Within PBEsol on HSE06 geometries, Hf-site Lu (Lu_Hf) in ferroelectric orthorhombic HfO2 (charge 0, spin 1/2, about C1 symmetry, nucleus: O with 2 Hf at 2.03 to 2.14 Å and 1 Lu at 2.43 Å, 2.34 Å from the atom with the most spin) (remark: a lower, rearranged state exists; the defect's images may have set the spin's place; the electron may be partly the host's own) is found to have an isotropic ¹⁷O hyperfine constant A_iso of -22.9 MHz, a ¹⁷O anisotropic hfi parameter (A∥ − a)/2 of -54.1 MHz, an eQV_zz/h at the ¹⁷O nucleus of -5.48 MHz and a site spin magnetisation (Voronoi-cell integration) of 0.352 electrons.

P-4m2 InAlP2 with 3.4×10²⁰ Cd atoms/cm³ occupying 3.12% of the Al positions (periodically doped ordered alloy, neutral impurities, r2SCAN cell parameters from before doping, excluding SOC) was studied in r2SCAN meta-GGA (remark: the same calculation in HSE06 missed its lab check), where its calculated energy gap change due to doping, between the band edges of host character equals -0.032 eV.

Within PBEsol ΔSCF on r²SCAN+rVV10 geometries, an N atom (bonded to 2 C and Hf, and to Ga of the surface) of intact adsorbed Hf(NEtMe)4 on a-InGaZnO4 (6.9 OH/nm²) (at a coverage of 0.43/nm²) (remark: its lab check passed, but had no case like this; one small patch, and a learned potential made the glass; the surface is metastable, as it has a lower form; at best metastable, as a reacted form is lower) is found to have a N 1s BE (vs. E_vac of the adsorbate-free surface, one-point calibration to experiment) of 403.40 eV.

gaseous SnH3(NEt2) (name: (diethylamido)trihydridotin) was studied in G0W0@ωB97X-D3(BJ)//ωB97X-D3(BJ) (remark: not checked against measurements), where its IE of occupied level 8, numbered from the top with degenerate levels merged equals 13.6 eV, its IE of occupied level 9, numbered from the top with degenerate levels merged equals 14.3 eV, its IE of occupied level 10, numbered from the top with degenerate levels merged equals 15.5 eV, its IE of occupied level 11, numbered from the top with degenerate levels merged equals 15.9 eV, its IE of occupied level 12, numbered from the top with degenerate levels merged equals 16.9 eV and its IE of occupied level 13, numbered from the top with degenerate levels merged equals 19.3 eV.